When gaseous As(OEt)3 (name: triethoxyarsine) is calculated with binary-encounter-Bethe (BEB) theory on Hartree-Fock orbitals with an ωB97M-V threshold (remark: not checked against measurements), the total electron-impact ionization cross section at 10 eV is 0.0783 Å², the total electron-impact ionization cross section at 12 eV is 0.364 Å², the total electron-impact ionization cross section at 15 eV is 1.86 Å², the total electron-impact ionization cross section at 20 eV is 6.45 Å², the total electron-impact ionization cross section at 30 eV is 14.1 Å² and the total electron-impact ionization cross section at 50 eV is 21.0 Å².

When the reaction SiH(SiH₃)₂-SiH₃ + HF₂⁻ (Si-Si cleavage, aqueous, Si cluster model) (extra explicit waters: 3, etchant: 1 M, mechanism: associative) is calculated with ωB97M-V/C-PCM//B3LYP-D4 (remark: this method missed its lab check; the change with temperature is unreliable), the log10 of the Eyring rate per bond in s⁻¹ (80 °C, 1 mol/L of etchant) is -5.2.

We ran rev-vdW-DF2 on Si in place of one Al atom in the top plane of the Al-terminated θ-CuAl2(001) surface (remark: this method missed its lab check on pure metals) and found that its substitution energy (Si taken from solid Si, Al returned to solid Al) is 0.28 eV and its segregation energy (from the like site 4.7 Å deep, negative if this site is favored) is -0.23 eV.

When an O atom (bonded to 2 Ga and 2 Zn; 2.48 Å from the defect) (the higher in shift of 2 such) at an O vacancy holding two H (charge 0; as two H on metals; the missing O was bonded to 1 Ga and 3 Zn; nearest metals Ga at 1.8 Å, Zn at 2.0 Å, Zn at 2.2 Å, Zn at 2.2 Å and Ga at 3.0 Å) in non-crystalline In–Ga–Zn oxide with [In]:[Ga]:[Zn] = 1:3:2 is calculated with DFT-r2SCAN (remark: not checked against measurements; a learned potential made the glass; with the core hole its sign may differ), the initial-state O 1s binding-energy shift (relative to its element's mean in the defect-free film) is 0.44 eV and the initial-state O 1s binding-energy shift (relative to the same atom without the defect) is 0.39 eV.

We ran optB88-vdW//rev-vdW-DF2 on Cl transfer from adsorbed SiClN(C(CH₃)(NCH(CH₃)₂))(CH(CH₃)₂) to the Ni/Si-terminated NiSi(111) surface (forming SiN(C(CH₃)(NCH(CH₃)₂))(CH(CH₃)₂)* and Cl*) (remark: not checked against measurements; the surface itself rearranges) and found that its reaction energy (each species adsorbed separately) is -0.76 eV.

When the surface step with line direction [0001] on the (101̄0) plane of ruthenium (P6₃/mmc) (single-height step modelled by the stepped (41̄3̄0) surface without reconstruction, terraces 9.4 Å across ending in two closely spaced planes, edge termination ranked second in stability by PBEsol, whose most undercoordinated atom is 5-coordinate Ru, averaged across the 10-coordinate Ru atoms counting neighbours out to 3.15 Å) is calculated with DFT-PBEsol, the outward displacement from the bulk site (normal to the vicinal surface) is 0.01 Å, the mean change in its bond lengths from the bulk is -0.3 % and the centre of its occupied d states (relative to the Fermi level) is -3.00 eV.

When a 5-layer stack of H-MoTe2 in AbA BcB AbA BcB AbA stacking (sites lettered from the bottom, anions in capitals) is calculated with HSE06 on r2SCAN+rVV10 geometries (remark: not checked against measurements), the valence band maximum relative to the vacuum above (at Γ) is -5.111 eV, the share of the valence band maximum on layer 1 from the bottom is 5 %, the share of the valence band maximum on layer 2 from the bottom is 27 %, the share of the valence band maximum on layer 3 from the bottom is 36 %, the share of the valence band maximum on layer 4 from the bottom is 27 % and the share of the valence band maximum on layer 5 from the bottom is 5 %.

We ran DFT-r2SCAN on a Zn atom (neighbours O at 1.88, 1.93, 1.95 and 2.12 Å; nearest metal Zn at 2.90 Å) in non-crystalline In–Ga–Zn oxide with [In]:[Ga]:[Zn] = 2:2:1 (defect-free, melt-quenched sample 2) (remark: not checked against measurements; a learned potential made the glass) and found that its initial-state Zn 1s binding-energy shift (relative to its element's mean in the defect-free film) is -0.25 eV.